Computed values

According to r2SCAN+rVV10 on rev-vdW-DF2 geometries, an ordered monolayer of the phosphonic acid C11H23O3P (R-PO(OH)2 → RPO3H* + H*, R = undec-10-enyl, H* on a surface anion) on adsorbate-free wurtzite-structure ZnO(10$\bar{1}$0) (remark: this kind of calculation missed its lab check; at one density or more, a proton has passed between the heads, so the equation gives their average form; at one density or more, protons moved, so the layer isn't quite the equation's product) has a SAM packing density with the lowest energy per adsorbate (2.39 vs 2.98 vs 3.98) of 2.39 molecules/nm².

According to r2SCAN on r2SCAN+rVV10 geometries, the reaction La-O + NH3 → La-NH2 + H-O of one molecule with one La-O bond in amorphous La2Hf2O7 (at one 2.43 Å bond picked for a low transition state, with the attacked La bonded to 5 O, and the leaving O to 1 Hf and 2 La at angles of 118° and 129° to the bond) (remark: barely checked against measurements; a learned potential made the glass; other bonds change too; probably about 0.2 eV too low, to judge by coupled cluster on molecules; the search is unsure in glasses with a metal; the attacked bond doesn't fully break) has a reaction barrier measured from the free molecule and the empty glass of 0.49 eV and a ΔE‡ relative to the molecule's lowest minimum beside the bond of 0.26 eV.

At the ωB97M-V/SMD//B3LYP-D4 level, the aqueous cleavage of the Si-O bond of Si(OH)F2-OH by two HF (associative reaction path, 1 M etchant as a preformed complex, 3 added explicit waters) (remark: this method missed its lab check) shows a ΔG‡ at 25 °C (maximum rise in G from the reactants or any prior minimum) of 39.6 kJ/mol and a per-bond log10 TST rate (rate in s⁻¹) for 1 M preassociated etchant at T = 25 °C of 5.9.

According to HSE06 on r2SCAN+rVV10 geometries, polar orthorhombic (Pca21) ZrO2 with Ca on 6.25% of the cation sites and compensating vacancies on 3.12% of the O sites ((001) film at 0% biaxial strain, one quasi-random Zr30Ca2O62 cell, lowest unconstrained path found for polarization reversal in 32 formula units) (remark: the polar phase is strongly distorted) has a calculated E$_g$ (at the transition state) of 4.9 eV.